DFT results

[r2SCAN ΔSCF] β-Ga2O3 [C2/m, no. 12], F_O–N_O, charge 0, on the O site with 3 Ga at 1.84 to 1.94 Å and the O site with 4 Ga at 1.87 to 2.07 Å, atom: N with 4 Ga at 1.88 to 1.97 Å, part of the defect (remark: such values missed their lab check): core-level N 1s binding-energy shift (relative to N on O's site at charge -1) = 0.75 eV, initial-state part of the N 1s shift (relative to N on O's site at charge -1) = 0.75 eV, final-state (screening) part of the N 1s shift (relative to N on O's site at charge -1) = 0.00 eV
[HSE06 ΔSCF on r2SCAN geometries] β-Si3N4, O_N–V_Si, charge -3, on the N site with 3 Si at 1.73 Å, atom: N with 2 Si at 1.61 to 1.62 Å, 1.9 Å from the defect (remark: such values missed their lab check): core-level N 1s binding-energy shift (relative to the same site in the perfect crystal) = -4.17 eV, core-level N 1s binding-energy shift (relative to the mean over N's sites in the perfect crystal) = -4.07 eV
[HSE06 ΔSCF on r2SCAN geometries] wurtzite GaN [P63mc], vacancy of Ga next to interstitial F, charge -2, atom: N with 1 F at 1.47 Å and 3 Ga at 1.95 to 1.96 Å, 1.5 Å from the defect (remark: such values missed their lab check): core-level N 1s binding-energy shift (relative to the perfect crystal) = 1.59 eV
[PBEsol ΔSCF on r2SCAN+rVV10 geometries] H/Si(100)-(2×1) (1 ML, one H per dimer atom), N atom (in C6H19AlN3; bonded to 2 C and Al; one of 2 alike) of reacted Al(NMe2)3 (turned into C6H19AlN3 (with H from the slab, on Si)), coverage 0.85 × 10¹⁴ cm⁻² (remark: not checked against measurements; other products may be lower): core-level N 1s binding-energy shift (relative to N bonded to 2 C and Al in gaseous Al(NMe2)3) = -1.11 eV
[r2SCAN ΔSCF on r2SCAN+rVV10 geometries] amorphous SiO2 with 4.1 OH per nm², N atom (in C4H13N2Si; bonded to 2 C and Si; accepting an H bond from O) of the adsorbed product of the step O-H* + SiH(NMe2)3 → O-SiH(NMe2)2* + HNMe2, coverage 0.69 per nm² (remark: not checked against measurements; one small patch, and a learned potential made the glass; the surface is metastable, as it has a lower form; the product may have lower forms): core-level N 1s binding-energy shift (relative to N bonded to 2 C and Si in gaseous SiH(NMe2)3) = 0.87 eV, initial-state part of the N 1s shift (relative to N bonded to 2 C and Si in gaseous SiH(NMe2)3) = 1.52 eV, final-state (screening) part of the N 1s shift (relative to N bonded to 2 C and Si in gaseous SiH(NMe2)3) = -0.65 eV
[r2SCAN ΔSCF on r2SCAN+rVV10 geometries] clean NiAl(110) surface, N atom (bonded to 2 C and Si) of intact adsorbed SiH3(NiPr2), coverage 1.08 × 10¹⁴ cm⁻² (remark: not checked against measurements; partly dissociated, with a bond stretched by over 18%): core-level N 1s binding-energy shift (relative to N bonded to 2 C and Si in gaseous SiH3(NiPr2), after adding the adsorbate-free surface's work function) = -0.78 eV, initial-state part of the N 1s shift (relative to N bonded to 2 C and Si in gaseous SiH3(NiPr2), after adding the adsorbate-free surface's work function) = 1.48 eV, final-state (screening) part of the N 1s shift (relative to N bonded to 2 C and Si in gaseous SiH3(NiPr2), after adding the adsorbate-free surface's work function) = -2.26 eV
[PBEsol ΔSCF on r2SCAN+rVV10 geometries] 0.25 ML O(hcp)/Ru(0001)-(2×2), N atom (bonded to 2 C and Si) of intact adsorbed SiMe3(NEt2), coverage 0.99 × 10¹⁴ cm⁻² (remark: not checked against measurements; the hole is probably overscreened in this small cell): core-level N 1s binding-energy shift (relative to N bonded to 2 C and Si in gaseous SiMe3(NEt2), after adding the adsorbate-free surface's work function) = -0.12 eV
[HSE06 ΔSCF on r2SCAN+rVV10 geometries] hydroxylated monoclinic HfO2(001) surface (7.6 bridging OH/nm²), N atom (in C8H25HfN4; bonded to H, 2 C and Hf; donating an H bond to O) of reacted Hf(NMe2)4 (turned into C8H25HfN4 (with H from the slab, on Hf and O)), coverage 0.95 × 10¹⁴ cm⁻² (remark: not checked against measurements; other products may be lower): core-level N 1s binding-energy shift (relative to N bonded to 2 C and Hf in gaseous Hf(NMe2)4) = 1.82 eV
[PBEsol ΔSCF on r2SCAN geometries] AlN, Si_Al–V_Al, charge -2, atom: N with 3 Al at 1.78 to 1.80 Å, 2.1 Å from the defect (remark: such values missed their lab check): core-level N 1s binding-energy shift (relative to the perfect crystal) = -2.53 eV
[PBEsol ΔSCF on r2SCAN+rVV10 geometries] clean Mo(110) surface, N atom (in C8H24N4Ta; bonded to 2 C and Ta; one of 2 alike) of reacted Ta(NMe2)5 (split into C8H24N4Ta (on Mo) and C2H6N (on Mo)), coverage 0.89 × 10¹⁴ cm⁻² (remark: not checked against measurements; other products may be lower; the hole is probably overscreened in this small cell; a charge-transfer final state, so the main line may lie higher): core-level N 1s binding-energy shift (relative to N bonded to 2 C and Ta in gaseous Ta(NMe2)5, the mean over its unlike such atoms, after adding the adsorbate-free surface's work function) = -0.05 eV
[r2SCAN ΔSCF on r2SCAN+rVV10 geometries] bare Ir(111), N atom (in N2; bonded to N, and to Ir of the surface) of reacted N2O (split into N2 (on Ir) and O (on Ir)), coverage 0.98 per nm² (remark: not checked against measurements; other products may be lower): core-level N 1s binding-energy shift (relative to N bonded to N and O in gaseous N2O, after adding the adsorbate-free surface's work function) = -6.39 eV, initial-state part of the N 1s shift (relative to N bonded to N and O in gaseous N2O, after adding the adsorbate-free surface's work function) = -1.80 eV, final-state (screening) part of the N 1s shift (relative to N bonded to N and O in gaseous N2O, after adding the adsorbate-free surface's work function) = -4.59 eV
[RPBE ΔSCF on r2SCAN+rVV10 geometries] bare RuAl(110), N atom (in C2H6N; bonded to 2 C, and to Al and Ru of the surface) of reacted Sn(NMe2)4 (split into C6H18N3Sn (on Al and Ru) and C2H6N (on Al and Ru)), coverage 1.00 per nm² (remark: not checked against measurements; other products may be lower): core-level N 1s binding-energy shift (relative to N bonded to 2 C and Sn in gaseous Sn(NMe2)4, after adding the adsorbate-free surface's work function) = -0.52 eV
[RPBE ΔSCF on r2SCAN+rVV10 geometries] bare Co(0001), N atom (in C6H18N3Si; bonded to 2 C and Si) of reacted SiH(NMe2)3 (split into C6H18N3Si (on Co) and H (on Co)), coverage 1.19 per nm² (remark: not checked against measurements; other products may be lower; the hole is probably overscreened in this small cell): core-level N 1s binding-energy shift (relative to N bonded to 2 C and Si in gaseous SiH(NMe2)3, after adding the adsorbate-free surface's work function) = -0.45 eV
[r2SCAN ΔSCF on r2SCAN+rVV10 geometries] bare, unpassivated (-111) surface of the monoclinic polymorph of ZrO2, N atom (bonded to 2 C and Hf) of intact adsorbed HfCp(NMe2)3, coverage 0.75 × 10¹⁴ cm⁻² (remark: not checked against measurements): core-level N 1s binding-energy shift (relative to N bonded to 2 C and Hf in gaseous HfCp(NMe2)3) = -0.48 eV, initial-state part of the N 1s shift (relative to N bonded to 2 C and Hf in gaseous HfCp(NMe2)3) = 0.63 eV, final-state (screening) part of the N 1s shift (relative to N bonded to 2 C and Hf in gaseous HfCp(NMe2)3) = -1.11 eV
[RPBE ΔSCF on r2SCAN+rVV10 geometries] pristine NiSi(010) in the Pnma setting with b as the smallest lattice parameter, N atom (in C6H18N3Si; bonded to 2 C and Si, and to Si of the surface) of reacted SiH(NMe2)3 (split into C6H18N3Si (on Si) and H (on Ni)), coverage 0.89 × 10¹⁴ cm⁻² (remark: not checked against measurements; the thin slab distorts; the surface is metastable, as it has a lower form; other products may be lower): core-level N 1s binding-energy shift (relative to N bonded to 2 C and Si in gaseous SiH(NMe2)3, after adding the adsorbate-free surface's work function) = 0.97 eV
[HSE06 ΔSCF] Si3N4 on the polar faces of GaN, N atom (bonded to 2 Si at 1.77 to 1.80 Å and 1 Ga at 1.99 Å; 2.7 Å from the defect's centre; 1.3 Å into the amorphous Si3N4 from the interface at the Ga face (0001) of GaN) at an N vacancy (charge +1; 1.5 Å into the amorphous Si3N4 from the interface at the Ga face (0001) of GaN) in a stack (remark: atoms' shifts narrowly missed their lab check; one small model of the interface; a bond of the stack has broken; includes this model's interface dipole): core-level N 1s binding-energy shift (relative to the mean line inside the GaN without the defect) = 0.14 eV
[r2SCAN ΔSCF on r2SCAN+rVV10 geometries] Si-terminated bare CoSi2(111) surface (outermost trilayer Si-Co-Si), N atom (bonded to 2 C and Ta; N-C 1.45 to 1.46 Å, N-Ta 1.98 Å) of intact adsorbed Ta(NMe2)5, coverage 0.91 × 10¹⁴ cm⁻² (remark: not checked against measurements; at best metastable, as a reacted form is lower; the hole is probably overscreened in this small cell; a charge-transfer final state, so the main line may lie higher): core-level N 1s binding-energy shift (relative to N bonded to 2 C and Ta in gaseous Ta(NMe2)5, 1.45, 1.45 and 1.98 Å from its heavy neighbours, after adding the adsorbate-free surface's work function) = 1.11 eV, final-state (screening) part of the N 1s shift (relative to N bonded to 2 C and Ta in gaseous Ta(NMe2)5, 1.45, 1.45 and 1.98 Å from its heavy neighbours, after adding the adsorbate-free surface's work function) = -1.16 eV
[PBEsol ΔSCF on r2SCAN+rVV10 geometries] a-Al2O3 functionalized with OH at 7.2 groups/nm², N atom (in C6H19AlN3; bonded to 2 C and Al; accepting an H bond from O) of reacted Al(NMe2)3 (turned into C6H19AlN3 (with H from the slab, on Al and O)), coverage 0.90 × 10¹⁴ cm⁻² (remark: not checked against measurements; one small patch, and a learned potential made the glass; the surface is metastable, as it has a lower form; other products may be lower): core-level N 1s binding-energy shift (relative to N bonded to 2 C and Al in gaseous Al(NMe2)3) = -0.12 eV
[PBEsol ΔSCF on HSE06 geometries] Si3N4 on the polar faces of Al0.25Ga0.75N, N atom (bonded to 2 Si at 1.73 Å and 1 Ga at 1.91 Å; 3.7 Å from the defect's centre; 1.2 Å into the amorphous Si3N4 from the interface at the metal face (0001) of Al0.25Ga0.75N) at interstitial H (charge -1; 0.9 Å into the amorphous Si3N4 from the interface at the metal face (0001) of Al0.25Ga0.75N) in a stack (remark: atoms' shifts narrowly missed their lab check; one small model of the interface; a bond of the stack has broken; includes this model's interface dipole): core-level N 1s binding-energy shift (relative to the mean line inside the Al0.25Ga0.75N without the defect) = -0.71 eV, initial-state part of the N 1s shift (relative to the mean line inside the Al0.25Ga0.75N without the defect) = -1.16 eV, final-state (screening) part of the N 1s shift (relative to the mean line inside the Al0.25Ga0.75N without the defect) = 0.45 eV